First-principles data

NiAgF₃ (No. 167), start: HSE06 by DFT (HSE06) => energy gap Eg of the HSE06 starting point for one-shot GW 3.99 eV
brannerite-type MnV2O6 (C2/m) by DFT (HSE06) => energy gap Eg of the HSE06 starting point for one-shot GW 2.17 eV